ωB97X-D3(BJ) run on gaseous HfF3(NH3)⁺, singlet, cation of: amminetrifluorohafnium finished: hafnium–fluorine distance (centre to ligand) = 1.874 Å, distance between Hf and N = 2.272 Å, angle F-Hf-F = 115 deg, smallest angle subtended at hafnium by its fluorine and nitrogen neighbours = 102 deg, largest F–Hf–N bond angle = 103 deg
CCSD(T)//PBE0-D3(BJ) run on gas-phase reaction TiH(OMe)3 → Ti(OMe)2 + MeOH (remark: not checked against measurements) finished: enthalpy change of the reaction at 298 K = 282.3 kJ mol⁻¹